SrO2 (C2/c), (010) surface, 7.6 Å film
functional: HSE06 hybrid DFT
VBM depth below vacuum: 4.56 eV

VTa2NbC4 (R-3m)
functional: GGA-PBEsol
bulk modulus B: 328 GPa